[HSE06 on r2SCAN geometries] amorphous phase of InGaZnO4 (3 K/ps quench), Ga atom (with a share of the trapped electrons; neighbours O at 1.88, 1.90 and 1.91 Å; nearest metal In at 2.66 Å; 3.06 Å from the defect) at interstitial H (charge -1; as a hydroxyl; nearest metals Ga at 2.4 Å, Zn at 2.5 Å, Zn at 2.9 Å, Zn at 2.9 Å and Ga at 3.1 Å) (remark: such values missed their lab check; a learned potential made the glass; metals trap two of the electrons, and in HSE06 such forms are almost never as stable as charge +1): quadrupole coupling C_Q of ⁷¹Ga = 29.2 MHz, field-gradient asymmetry η = 0.07